Simulation summary

r²SCAN+rVV10 gives the band of the O-H stretch of OH bonded to Hf (the highest in wavenumber of 3 such; one mode per cell) at the reacting site before the step Hf-O-H* + GaMe3 → Hf-O-GaMe2* + CH4 (earlier: HfCl4 binds at O-H and loses Cl as HCl, then H2O replaces the grafted group's Cl with OH, releasing HCl (three times)) on SiO$_{2}$(101) (α-cristobalite, 4.9 single silanols/nm²) (slab model with a cell area of 1.6 nm²) a mean length of the stretching bonds of 0.954 Å and a Cartesian force constant between the bond's two atoms (along the bond) of 53.3 eV/Å².